Computed values

DFT-r2SCAN run on Al3Zn3CuPd2 [No. 189] finished: interband ε_2 at 3 eV = 14, interband ε_2 at 5 eV = 6.3
DFT-r2SCAN run on EuFr2P2O7 [No. 15] finished: electron effective mass m* = 0.41 m_e